DFT results

| crystal | symmetry | functional | result |
|---|---|---|---|
| Rb2IrCl2F4 | C2/m, monoclinic | DFT (r2SCAN) | Vzz at the Ir nucleus -41.5 ×10²¹ V/m²; asymmetry parameter η of the Ir EFG tensor 0.11 |
| BaMg10Au2 | Fmmm, orthorhombic | DFT (r2SCAN) | Vzz at the Au nucleus -7.97 ×10²¹ V/m²; asymmetry parameter η of the Au EFG tensor 0.37 |
| K3AuCl6 | P21/c | r2SCAN+rVV10 | Vzz at the Au nucleus -5.87 ×10²¹ V/m²; asymmetry parameter η of the Au EFG tensor 0.05; magnitude of CQ(Au) 77.7 MHz; highest Au NQR frequency 38.9 MHz |
| Ni2AuSe4 | P-1, triclinic | DFT (r2SCAN) | Vzz at the Au nucleus 28.0 ×10²¹ V/m²; asymmetry parameter η of the Au EFG tensor 0.32 |
| Sn3IrS8 | R-3m | r2SCAN+rVV10 | Vzz at the Ir nucleus 6.43 ×10²¹ V/m²; asymmetry parameter η of the Ir EFG tensor 0.00; magnitude of CQ(Ir) 127 MHz; highest Ir NQR frequency 63.4 MHz |
| Zr2Pt3Au3 | R32, rhombohedral | DFT (r2SCAN) | Vzz at the Au nucleus -24.4 ×10²¹ V/m²; asymmetry parameter η of the Au EFG tensor 0.80; magnitude of CQ(Au) 322 MHz; highest Au NQR frequency 177 MHz |
| La8IrSn2 | C2/m | DFT (r2SCAN) | Vzz at the Ir nucleus 25.1 ×10²¹ V/m²; asymmetry parameter η of the Ir EFG tensor 0.55; magnitude of CQ(Ir) 496 MHz; highest Ir NQR frequency 260 MHz |
| La2Ir2Si2C | C2/m, monoclinic | DFT (r2SCAN) | Vzz at the Ir nucleus -6.23 ×10²¹ V/m²; asymmetry parameter η of the Ir EFG tensor 0.68 |
| SrPdPtSn | R3m, rhombohedral | DFT (r2SCAN) | Vzz at the Pt nucleus 24.3 ×10²¹ V/m²; asymmetry parameter η of the Pt EFG tensor 0.00 |
| MgPt5Au2 | I4/mmm, tetragonal | DFT (r2SCAN) | Vzz at the Au nucleus -0.42 ×10²¹ V/m²; asymmetry parameter η of the Au EFG tensor 0.00 |
| NbIrZn2 | Pmmn | DFT (r2SCAN) | Vzz at the Ir nucleus -18.4 ×10²¹ V/m²; asymmetry parameter η of the Ir EFG tensor 0.33 |
| HgBr (mercurous bromide) | I4/mmm, tetragonal | r2SCAN+rVV10 | Vzz at the Hg nucleus -49.3 ×10²¹ V/m²; asymmetry parameter η of the Hg EFG tensor 0.00; magnitude of CQ(Hg) 461 MHz; highest Hg NQR frequency 231 MHz |